Simulation summary

compound & symmetry & system & theory & remark & result \\
\hline
3C-SiC & F-43m & Pt on Si's site, net spin 1 μB at charge +1 and 2 μB at charge 0 & r2SCAN & the spin is unsure; such energies were too low in their lab check & vertical photoluminescence energy for electron capture at charge +1 0.54 eV; optical ionization energy (vertical) for electron detrapping from charge 0 1.06 eV; vertical emission energy for radiative capture of a hole by the defect in charge state 0 0.67 eV; vertical valence-band-to-defect transition energy, initial charge +1 1.19 eV \\
Ag on N's site in free-standing monolayer h-BN & - & - & r²SCAN+rVV10+SOC & the conduction band edge is a weakly bound state; such values missed their lab check & transition level ε(+2/+1) measured down from the CBM 6.35 eV; donor ionization energy (+1/0) 4.18 eV; transition level ε(0/-1) measured down from the CBM 0.64 eV \\
first transition state of Sc-O bond breaking in the aqueous etching of Sc$_2$O$_3$ by HCl (modeled with the Sc(OH)F(H$_2$O)-OSc(OH)$_2$(H$_2$O) cluster) & - & 3 further explicit waters, etchant at 1 mol/L, its parts already together, a path on which the metal first binds the new group; at this point: Sc-Cl forms & B3LYP-D4/C-PCM & - & magnitude of the imaginary frequency ν‡ 81 cm⁻¹; length of the forming Sc–Cl bond 3.165 Å; angle θ between the incipient bond and the bond to the leaving group (LG) 78 ° \\
gallium mononitride & - & Al–vacancy defect pair (Al$_\text{Ga}$–V$_\text{Ga}$), charge -3, C1 symmetry, local vibrational mode: the 4th highest of 5 found about its light atoms, in a phonon gap & r2SCAN & its lab check passed, but had no case like this & mode frequency (harmonic) 393 cm⁻¹ \\